Relaxed structures from a DFT study of HF adsorbed on Si-terminated C54-TiSi2(111) precovered with 15.4 F per nm²

They can include metastable forms and reference structures, such as a clean host or a free molecule. Learned potentials proposed many of the starting structures, and made any amorphous part.

A slab (F22HSi48Ti24), relaxed in rev-vdW-DF2 with the first 30 atoms held:
95
Lattice="11.8869 0 0 -3.2621 11.4608 0 0 0 22.5" pbc="T T F"
Si 0.07 2.651 6
Si 6.014 2.651 6
Si 2.945 6.471 6
Si 8.889 6.471 6
Si -0.123 10.292 6
Si 5.82 10.292 6
Si 3.042 1.896 6.934
Si 8.986 1.896 6.934
Si -0.026 5.716 6.934
Si 5.917 5.716 6.934
Si 2.849 9.536 6.934
Si 8.792 9.536 6.934
Ti 5.072 0.384 7.256
Ti 11.016 0.384 7.256
Ti 2.004 4.204 7.256
Ti 7.947 4.204 7.256
Ti -1.065 8.024 7.256
Ti 4.879 8.024 7.256
Ti -0.968 3.448 8.19
Ti 4.975 3.448 8.19
Ti 1.907 7.269 8.19
Ti 7.85 7.269 8.19
Ti -1.162 11.089 8.19
Ti 4.782 11.089 8.19
Si 1.062 1.936 8.512
Si 7.005 1.936 8.512
Si 3.937 5.757 8.512
Si 9.88 5.757 8.512
Si 0.868 9.577 8.512
Si 6.812 9.577 8.512
Si 3.988 1.181 9.407
Si 9.951 1.202 9.416
Si 6.849 4.932 9.402
Si 0.947 5.019 9.41
Si -2.083 8.869 9.427
Si 3.756 8.89 9.389
Si 5.603 7.356 9.518
Si 2.862 3.455 9.632
Si 8.841 3.497 9.748
Si -0.128 7.267 9.667
Si 2.716 11.14 9.699
Si 8.628 11.082 9.695
Si 5.967 2.587 10.656
Si 2.866 6.444 10.729
Si 9.049 6.631 10.667
Si -0.135 10.335 10.679
Si 5.736 10.277 10.742
Si -0.067 2.644 10.753
Ti 1.944 1.131 10.96
Ti 7.981 1.158 11.013
Ti 4.896 4.88 11.03
Ti -1.011 4.992 11.02
Ti 1.838 8.787 10.972
Ti 7.87 8.902 11.061
Si 6.841 6.613 11.347
Si 3.837 2.591 11.787
Ti 4.936 0.32 11.945
Ti 10.808 0.331 11.94
Ti 1.849 4.103 11.912
Ti 4.726 7.913 11.917
Ti -1 8.095 11.872
Ti 7.606 4.244 11.989
Si 9.809 2.783 12.16
Si 0.912 6.475 12.191
Si 3.798 10.348 12.171
Si -2.068 10.41 12.176
F 5.748 4.734 12.852
Si 1.327 1.595 13.346
F 7.916 8.519 13.287
Si 7.303 1.58 13.389
Si 10.147 5.598 13.382
F 0.958 3.225 13.652
F 8.516 5.37 13.723
F 3.748 6.978 13.703
F -1.796 7.266 13.708
F 0.723 10.936 13.66
F -0.21 1.061 13.781
F 5.69 1.294 13.786
F 9.95 2.832 13.808
H 8.527 9.136 13.762
Si 0.367 9.279 13.788
F 7.301 3.163 13.888
F 5.582 8.462 13.855
F -2.402 10.24 13.905
F 6.581 10.776 13.86
F 2.927 4.678 13.978
Si 2.33 6.202 14.037
F 1.923 8.846 14.147
Si 5.12 10.045 14.092
F 7.96 0.919 14.725
F 2.156 1.289 14.677
F -1.008 5.176 14.745
F -0.268 9.196 15.255
F 2.032 6.452 15.568
F 4.825 9.982 15.646

A slab (F22HSi48Ti24), relaxed in rev-vdW-DF2 with the first 30 atoms held:
95
Lattice="11.8869 0 0 -3.2621 11.4608 0 0 0 22.5" pbc="T T F"
Si 0.07 2.651 6
Si 6.014 2.651 6
Si 2.945 6.471 6
Si 8.889 6.471 6
Si -0.123 10.292 6
Si 5.82 10.292 6
Si 3.042 1.896 6.934
Si 8.986 1.896 6.934
Si -0.026 5.716 6.934
Si 5.917 5.716 6.934
Si 2.849 9.536 6.934
Si 8.792 9.536 6.934
Ti 5.072 0.384 7.256
Ti 11.016 0.384 7.256
Ti 2.004 4.204 7.256
Ti 7.947 4.204 7.256
Ti -1.065 8.024 7.256
Ti 4.879 8.024 7.256
Ti -0.968 3.448 8.19
Ti 4.975 3.448 8.19
Ti 1.907 7.269 8.19
Ti 7.85 7.269 8.19
Ti -1.162 11.089 8.19
Ti 4.782 11.089 8.19
Si 1.062 1.936 8.512
Si 7.005 1.936 8.512
Si 3.937 5.757 8.512
Si 9.88 5.757 8.512
Si 0.868 9.577 8.512
Si 6.812 9.577 8.512
Si 4.007 1.191 9.406
Si 9.961 1.192 9.414
Si 0.954 5.02 9.403
Si 6.876 5.004 9.412
Si -2.131 8.845 9.429
Si 3.811 8.847 9.417
Si -0.164 7.264 9.645
Si 5.731 7.295 9.624
Si 2.872 3.442 9.668
Si 8.837 3.469 9.699
Si 2.704 11.115 9.677
Si 8.631 11.086 9.7
Si 5.934 2.648 10.742
Si -0.028 2.652 10.738
Si 2.832 6.476 10.72
Si 8.859 6.514 10.71
Si -0.162 10.333 10.653
Si 5.729 10.276 10.728
Ti 4.84 4.934 10.884
Ti 2.016 1.18 10.999
Ti 7.976 1.18 10.983
Ti -1.031 4.998 10.986
Ti 1.829 8.817 10.957
Ti 7.802 8.815 11.07
Si 6.692 6.472 11.763
Ti -1.104 8.078 11.842
Ti 4.896 0.295 11.934
Ti 10.792 0.321 11.945
Ti 1.809 4.144 11.925
Ti 7.743 4.202 11.94
Ti 4.686 7.931 11.932
Si 3.931 2.715 12.1
Si 9.873 2.771 12.113
Si 0.863 6.544 12.136
Si -2.097 10.432 12.123
Si 3.805 10.388 12.144
Si 7.274 1.64 13.346
F 7.876 8.564 13.31
Si 1.327 1.598 13.38
Si 10.198 5.555 13.371
F 0.609 10.946 13.62
F 4.238 2.947 13.695
F 0.947 3.225 13.662
F 6.972 3.263 13.712
F 3.647 7.088 13.727
F -1.868 7.222 13.677
Si 0.256 9.288 13.735
F 5.785 1.029 13.815
F -0.233 1.076 13.761
F 9.964 2.885 13.765
F 8.606 5.205 13.781
H 8.505 9.192 13.756
F 6.559 10.836 13.836
F 5.521 8.536 13.945
F -2.433 10.262 13.869
F 2.717 4.846 14.003
Si 2.185 6.385 14.04
F 1.841 8.896 14.047
Si 5.088 10.123 14.085
F 8.066 1.231 14.693
F 2.075 1.258 14.745
F -0.882 5.208 14.714
F -0.325 9.175 15.221
F 1.872 6.656 15.564
F 4.764 10.208 15.631

A slab (F22HSi48Ti24), relaxed in rev-vdW-DF2 with the first 30 atoms held:
95
Lattice="11.8869 0 0 -3.2621 11.4608 0 0 0 22.5" pbc="T T F"
Si 0.07 2.651 6
Si 6.014 2.651 6
Si 2.945 6.471 6
Si 8.889 6.471 6
Si -0.123 10.292 6
Si 5.82 10.292 6
Si 3.042 1.896 6.934
Si 8.986 1.896 6.934
Si -0.026 5.716 6.934
Si 5.917 5.716 6.934
Si 2.849 9.536 6.934
Si 8.792 9.536 6.934
Ti 5.072 0.384 7.256
Ti 11.016 0.384 7.256
Ti 2.004 4.204 7.256
Ti 7.947 4.204 7.256
Ti -1.065 8.024 7.256
Ti 4.879 8.024 7.256
Ti -0.968 3.448 8.19
Ti 4.975 3.448 8.19
Ti 1.907 7.269 8.19
Ti 7.85 7.269 8.19
Ti -1.162 11.089 8.19
Ti 4.782 11.089 8.19
Si 1.062 1.936 8.512
Si 7.005 1.936 8.512
Si 3.937 5.757 8.512
Si 9.88 5.757 8.512
Si 0.868 9.577 8.512
Si 6.812 9.577 8.512
Si 3.989 1.169 9.421
Si 9.962 1.206 9.422
Si 0.942 5.02 9.422
Si 6.838 4.954 9.414
Si -2.062 8.86 9.417
Si 3.766 8.88 9.39
Si 2.874 3.444 9.65
Si 5.645 7.338 9.556
Si 8.832 3.484 9.74
Si -0.127 7.266 9.669
Si 2.714 11.129 9.71
Si 8.64 11.092 9.686
Si 8.98 6.607 10.646
Si 5.929 2.574 10.656
Si 2.892 6.47 10.675
Si 5.761 10.322 10.715
Si -0.048 2.656 10.786
Si -0.178 10.29 10.761
Ti 7.832 8.891 10.916
Ti 1.943 1.101 10.958
Ti 7.977 1.181 11.013
Ti -1.081 4.978 10.99
Ti 1.875 8.791 11.041
Ti 4.89 4.883 11.061
Si 6.846 6.65 11.505
Ti 10.854 0.325 11.943
Si 3.804 2.602 11.86
Ti 1.886 4.206 11.895
Ti 4.748 7.929 11.925
Ti -1.088 8.007 11.903
Ti 4.926 0.301 11.967
Ti 7.623 4.223 11.985
Si 0.837 6.442 12.02
Si 9.822 2.759 12.175
Si -2.155 10.333 12.23
Si 3.893 10.394 12.176
F 5.791 4.639 12.838
Si 7.314 1.55 13.409
Si 1.406 1.614 13.368
Si 10.077 5.605 13.373
F 3.975 6.832 13.56
F 2.034 8.71 13.584
F 1.111 3.26 13.691
F 8.471 5.295 13.724
F -1.991 7.272 13.681
Si 0.422 9.122 13.718
F 0.774 10.793 13.655
F -0.115 1.083 13.824
F 5.7 1.242 13.802
F 9.988 2.812 13.817
F 5.859 8.482 13.787
F 6.7 10.816 13.83
F 7.314 3.115 13.925
Si 2.922 5.526 13.911
F -2.048 10.272 13.896
Si 5.281 10.013 14.066
F 7.992 0.867 14.72
F 2.288 1.3 14.662
F -1.037 5.212 14.709
F 3.914 4.673 14.88
F 1.974 6.234 14.996
F 0.147 8.93 15.273
H 5.547 5.41 15.43
F 6.264 6.013 15.51
F 4.963 9.922 15.609

A slab (F22HSi48Ti24), relaxed in rev-vdW-DF2 with the first 30 atoms held:
95
Lattice="11.8869 0 0 -3.2621 11.4608 0 0 0 22.5" pbc="T T F"
Si 0.07 2.651 6
Si 6.014 2.651 6
Si 2.945 6.471 6
Si 8.889 6.471 6
Si -0.123 10.292 6
Si 5.82 10.292 6
Si 3.042 1.896 6.934
Si 8.986 1.896 6.934
Si -0.026 5.716 6.934
Si 5.917 5.716 6.934
Si 2.849 9.536 6.934
Si 8.792 9.536 6.934
Ti 5.072 0.384 7.256
Ti 11.016 0.384 7.256
Ti 2.004 4.204 7.256
Ti 7.947 4.204 7.256
Ti -1.065 8.024 7.256
Ti 4.879 8.024 7.256
Ti -0.968 3.448 8.19
Ti 4.975 3.448 8.19
Ti 1.907 7.269 8.19
Ti 7.85 7.269 8.19
Ti -1.162 11.089 8.19
Ti 4.782 11.089 8.19
Si 1.062 1.936 8.512
Si 7.005 1.936 8.512
Si 3.937 5.757 8.512
Si 9.88 5.757 8.512
Si 0.868 9.577 8.512
Si 6.812 9.577 8.512
Si 3.985 1.174 9.405
Si 9.954 1.202 9.417
Si 6.849 4.927 9.401
Si 0.95 5.019 9.409
Si -2.075 8.868 9.43
Si 3.755 8.893 9.388
Si 5.6 7.359 9.515
Si 2.86 3.453 9.629
Si 8.843 3.496 9.748
Si -0.122 7.266 9.663
Si 2.715 11.142 9.701
Si 8.629 11.084 9.697
Si 5.968 2.583 10.655
Si 2.868 6.445 10.725
Si 9.054 6.637 10.672
Si -0.156 10.335 10.708
Si 5.742 10.278 10.741
Si -0.071 2.648 10.752
Ti 1.939 1.139 10.949
Ti 7.984 1.162 11.012
Ti 4.897 4.876 11.029
Ti -1.008 5.002 11.024
Ti 1.837 8.789 10.976
Ti 7.876 8.9 11.06
Si 6.841 6.609 11.335
Si 3.838 2.587 11.779
Ti 4.935 0.314 11.949
Ti 1.848 4.099 11.911
Ti 4.731 7.915 11.912
Ti -0.983 8.08 11.86
Ti 10.811 0.326 11.953
Ti 7.604 4.237 11.985
Si 9.816 2.788 12.169
Si 0.919 6.47 12.199
Si -2.087 10.406 12.19
Si 3.808 10.355 12.17
F 5.749 4.725 12.85
Si 1.333 1.591 13.352
Si 7.307 1.579 13.386
Si 10.153 5.574 13.368
F 7.904 8.478 13.351
F 0.934 3.224 13.63
F 8.522 5.371 13.732
F 3.78 6.936 13.691
F -1.871 7.303 13.742
H 8.707 8.063 13.697
F 0.746 10.898 13.676
F -0.188 1.033 13.808
F 5.694 1.292 13.786
F 9.971 2.834 13.819
F 5.579 8.466 13.842
Si 0.419 9.236 13.797
F 6.602 10.773 13.837
F 7.309 3.162 13.89
F -2.068 10.352 13.866
F 2.919 4.652 13.975
Si 2.35 6.188 14.033
F 1.994 8.826 14.114
Si 5.14 10.055 14.087
F 7.972 0.917 14.719
F 2.198 1.353 14.673
F -1.004 5.226 14.75
F -0.174 9.089 15.276
F 2.066 6.444 15.566
F 4.866 9.989 15.644

A slab (F22HSi48Ti24), relaxed in rev-vdW-DF2 with the first 30 atoms held:
95
Lattice="11.8869 0 0 -3.2621 11.4608 0 0 0 22.5" pbc="T T F"
Si 0.07 2.651 6
Si 6.014 2.651 6
Si 2.945 6.471 6
Si 8.889 6.471 6
Si -0.123 10.292 6
Si 5.82 10.292 6
Si 3.042 1.896 6.934
Si 8.986 1.896 6.934
Si -0.026 5.716 6.934
Si 5.917 5.716 6.934
Si 2.849 9.536 6.934
Si 8.792 9.536 6.934
Ti 5.072 0.384 7.256
Ti 11.016 0.384 7.256
Ti 2.004 4.204 7.256
Ti 7.947 4.204 7.256
Ti -1.065 8.024 7.256
Ti 4.879 8.024 7.256
Ti -0.968 3.448 8.19
Ti 4.975 3.448 8.19
Ti 1.907 7.269 8.19
Ti 7.85 7.269 8.19
Ti -1.162 11.089 8.19
Ti 4.782 11.089 8.19
Si 1.062 1.936 8.512
Si 7.005 1.936 8.512
Si 3.937 5.757 8.512
Si 9.88 5.757 8.512
Si 0.868 9.577 8.512
Si 6.812 9.577 8.512
Si 3.988 1.169 9.42
Si 9.964 1.206 9.423
Si 6.837 4.95 9.412
Si 0.941 5.021 9.422
Si -2.059 8.861 9.418
Si 3.761 8.881 9.389
Si 2.873 3.443 9.648
Si 5.639 7.344 9.552
Si 8.834 3.485 9.742
Si -0.124 7.266 9.671
Si 2.715 11.13 9.709
Si 8.642 11.093 9.687
Si 8.988 6.613 10.645
Si 5.932 2.576 10.657
Si 2.891 6.47 10.677
Si 5.762 10.32 10.715
Si -0.048 2.655 10.789
Si -0.179 10.29 10.76
Ti 7.835 8.893 10.916
Ti 1.946 1.102 10.963
Ti 7.978 1.179 11.011
Ti -1.081 4.979 10.996
Ti 1.873 8.789 11.042
Ti 4.889 4.883 11.065
Si 6.847 6.648 11.481
Ti 10.852 0.324 11.942
Si 3.806 2.606 11.857
Ti 1.883 4.207 11.888
Ti 4.748 7.925 11.928
Ti -1.083 8.01 11.903
Ti 4.928 0.302 11.961
Ti 7.623 4.224 11.983
Si 0.841 6.442 12.029
Si 9.819 2.756 12.176
Si -2.153 10.333 12.233
Si 3.893 10.39 12.175
F 5.804 4.663 12.841
Si 1.404 1.618 13.363
Si 7.308 1.552 13.406
Si 10.066 5.611 13.375
F 4.009 6.808 13.568
F 2.041 8.717 13.593
F 0.768 10.796 13.646
F 1.124 3.262 13.698
F 8.452 5.318 13.735
F -1.992 7.279 13.683
Si 0.429 9.122 13.72
F -0.112 1.089 13.83
F 5.691 1.256 13.778
F 9.987 2.812 13.818
F 5.866 8.485 13.797
F 6.699 10.821 13.828
F 7.319 3.119 13.919
Si 2.921 5.525 13.917
F -2.045 10.28 13.9
Si 5.279 10.019 14.071
F 7.982 0.861 14.714
F 2.269 1.304 14.688
F -1.058 5.214 14.716
F 3.836 4.596 14.85
F 1.976 6.27 14.982
F 0.134 8.93 15.269
F 4.976 9.922 15.616
H 3.666 0.856 15.967
F 4.464 0.598 16.386

A slab (F22HSi48Ti24), relaxed in rev-vdW-DF2 with the first 30 atoms held:
95
Lattice="11.8869 0 0 -3.2621 11.4608 0 0 0 22.5" pbc="T T F"
Si 0.07 2.651 6
Si 6.014 2.651 6
Si 2.945 6.471 6
Si 8.889 6.471 6
Si -0.123 10.292 6
Si 5.82 10.292 6
Si 3.042 1.896 6.934
Si 8.986 1.896 6.934
Si -0.026 5.716 6.934
Si 5.917 5.716 6.934
Si 2.849 9.536 6.934
Si 8.792 9.536 6.934
Ti 5.072 0.384 7.256
Ti 11.016 0.384 7.256
Ti 2.004 4.204 7.256
Ti 7.947 4.204 7.256
Ti -1.065 8.024 7.256
Ti 4.879 8.024 7.256
Ti -0.968 3.448 8.19
Ti 4.975 3.448 8.19
Ti 1.907 7.269 8.19
Ti 7.85 7.269 8.19
Ti -1.162 11.089 8.19
Ti 4.782 11.089 8.19
Si 1.062 1.936 8.512
Si 7.005 1.936 8.512
Si 3.937 5.757 8.512
Si 9.88 5.757 8.512
Si 0.868 9.577 8.512
Si 6.812 9.577 8.512
Si 4.016 1.197 9.414
Si 9.953 1.182 9.431
Si 0.942 5.012 9.409
Si 6.85 4.95 9.402
Si -2.102 8.874 9.389
Si 3.79 8.861 9.401
Si 5.681 7.287 9.59
Si 2.885 3.454 9.697
Si 8.85 3.472 9.712
Si -0.151 7.291 9.678
Si 2.715 11.12 9.699
Si 8.65 11.107 9.691
Si 2.738 6.482 10.649
Si 9.035 6.591 10.662
Si -0.169 10.344 10.658
Si 5.707 10.276 10.735
Si -0.02 2.64 10.756
Si 5.923 2.682 10.767
Ti 7.797 8.845 10.895
Ti 2.02 1.176 11.004
Ti 7.948 1.159 10.999
Ti -0.999 4.986 11.023
Ti 4.84 5.025 11.002
Ti 1.822 8.832 10.974
Si 6.941 6.54 11.564
Ti 4.924 0.283 11.948
Ti 4.742 7.802 11.897
Ti -1.15 8.123 11.887
Ti 10.82 0.264 11.965
Ti 1.773 4.169 11.961
Ti 7.768 4.199 11.965
Si -2.16 10.382 11.993
Si 3.912 2.711 12.135
Si 9.874 2.711 12.115
Si 0.864 6.62 12.241
Si 3.809 10.276 12.223
F 4.66 6.011 12.803
Si 1.332 1.554 13.399
Si 7.278 1.595 13.376
Si 10.14 5.564 13.383
F 4.183 2.976 13.727
F 0.949 3.179 13.695
F 6.993 3.23 13.719
F -1.978 7.225 13.685
F 0.638 10.926 13.654
F -0.18 0.948 13.835
F 5.766 1.038 13.836
F 9.991 2.826 13.763
F 8.54 5.186 13.764
F 6.613 10.718 13.765
F 5.675 8.346 13.878
Si -0.172 9.468 13.886
F 2.658 4.954 14.017
Si 5.204 9.918 14.071
Si 1.976 6.419 14.292
F 3.215 7.432 14.426
F 2.126 1.23 14.744
F 8.068 1.165 14.71
F -1.005 5.197 14.751
F 0.968 8.773 14.813
F -1.227 9.872 15.067
F 8.122 8.919 15.318
H 8.997 9.263 15.39
F 4.916 10.026 15.616
F 1.343 6.266 15.731

A slab (F21Si48Ti24), relaxed in rev-vdW-DF2 with the first 30 atoms held:
93
Lattice="11.8869 0 0 -3.2621 11.4608 0 0 0 22.5" pbc="T T F"
Si 0.07 2.651 6
Si 6.014 2.651 6
Si 2.945 6.471 6
Si 8.889 6.471 6
Si -0.123 10.292 6
Si 5.82 10.292 6
Si 3.042 1.896 6.934
Si 8.986 1.896 6.934
Si -0.026 5.716 6.934
Si 5.917 5.716 6.934
Si 2.849 9.536 6.934
Si 8.792 9.536 6.934
Ti 5.072 0.384 7.256
Ti 11.016 0.384 7.256
Ti 2.004 4.204 7.256
Ti 7.947 4.204 7.256
Ti -1.065 8.024 7.256
Ti 4.879 8.024 7.256
Ti -0.968 3.448 8.19
Ti 4.975 3.448 8.19
Ti 1.907 7.269 8.19
Ti 7.85 7.269 8.19
Ti -1.162 11.089 8.19
Ti 4.782 11.089 8.19
Si 1.062 1.936 8.512
Si 7.005 1.936 8.512
Si 3.937 5.757 8.512
Si 9.88 5.757 8.512
Si 0.868 9.577 8.512
Si 6.812 9.577 8.512
Si 4.015 1.196 9.414
Si 9.955 1.183 9.431
Si 6.849 4.949 9.401
Si 0.942 5.012 9.409
Si -2.101 8.875 9.388
Si 3.79 8.86 9.401
Si 5.68 7.288 9.59
Si 2.885 3.454 9.697
Si 8.851 3.472 9.713
Si -0.152 7.29 9.677
Si 2.715 11.121 9.698
Si 8.652 11.107 9.692
Si 2.736 6.482 10.651
Si 9.033 6.59 10.659
Si -0.171 10.342 10.658
Si 5.715 10.278 10.739
Si -0.02 2.642 10.756
Si 5.924 2.682 10.768
Ti 7.799 8.844 10.892
Ti 2.019 1.176 11.006
Ti 7.95 1.159 11
Ti -1 4.989 11.024
Ti 4.84 5.025 11.002
Ti 1.821 8.831 10.974
Si 6.939 6.541 11.562
Ti 4.741 7.801 11.896
Ti -1.157 8.122 11.883
Ti 4.922 0.279 11.951
Ti 10.828 0.269 11.964
Ti 1.773 4.172 11.96
Ti 7.767 4.198 11.964
Si -2.159 10.382 11.996
Si 3.914 2.711 12.134
Si 9.874 2.712 12.117
Si 0.858 6.623 12.243
Si 3.813 10.276 12.215
F 4.659 6.015 12.805
Si 1.334 1.559 13.402
Si 7.283 1.59 13.375
Si 10.131 5.577 13.38
F 0.659 10.907 13.644
F 4.191 2.982 13.725
F 0.944 3.186 13.69
F 7.001 3.224 13.723
F -2.01 7.236 13.685
F -0.179 0.952 13.836
F 5.772 1.037 13.839
F 9.99 2.832 13.765
F 8.532 5.189 13.765
F 6.639 10.669 13.808
F 5.675 8.34 13.9
Si -0.21 9.48 13.905
F 2.658 4.96 14.011
Si 5.194 9.916 14.07
Si 1.966 6.42 14.295
F 3.199 7.441 14.43
F 8.078 1.152 14.705
F 2.137 1.253 14.743
F -1.015 5.215 14.749
F 0.916 8.749 14.824
F -1.265 9.924 15.032
F 4.898 10.017 15.618
F 1.343 6.252 15.737
